Simulation summary

When the Ti₂HfC₂(011̄5) surface [R3̄m] is calculated with r²SCAN, the electron work function is 3.73 eV.
When Mo₂CrLiO₈ [P1̄] is calculated with r2SCAN+U, the average volume per atom is 13.0 Å³/atom.
We ran r²SCAN on OsNiTi [P6₃/mmc] and found that its net spin moment is 0.00 μB per atom.
We ran HSE06 on GaTeI [Pnnm] and found that its computed Eg^dir is 2.37 eV.
When a neutral V_O center in NbTiYO₆ [P2₁/c] (O-rich) is calculated with r²SCAN, the formation energy E_f is 5.95 eV.
When the Ir₂NbTi(311) surface [P4/mmm] is calculated with r²SCAN, the surface energy γ is 2.42 J m⁻².
We ran HSE06 on double perovskite NbLuSr₂O₆ and found that its computed Eg^dir is 4.88 eV.
When AlTi₃N [Pm3̄m] (compare: structure) is calculated with LDA, the volume in the local-density approximation is 13.29 Å³/atom and the LDA formation energy is -1.129 eV/atom.
We ran HSE06 on ReSn₄Hg₃Ag₈Se₁₆ [P1] and found that its computed bandgap is 0.53 eV.
When Sc11Ga20CrO48 [P1] is calculated with HSE06, the computed bandgap is 4.44 eV.
We ran the study of doping limits (r2SCAN, against HSE06's band edges) on neodymium indate perovskite and found that its depth of the n-type pinning level below the bottom of the conduction band is 0.25 eV and its lowest Fermi level attainable by p-type doping, referenced to the VBM is 0.70 eV.
We ran r2SCAN+rVV10 on In₂MgN₂ [P6₃/mmc] and found that its average volume per atom is 14.4 Å³/atom.